Calculated properties

gaseous IrCl(CO)3⁺, doublet, cation of: tricarbonylchloroiridium by ωB97X-D3(BJ) → largest carbon–iridium–chlorine bond angle 159 degrees